W2Mo5CrN8 in Pm; DFT (PBE) (remark: doubtful: it includes the strain energy of another functional's geometry); formation enthalpy: -0.4 eV/atom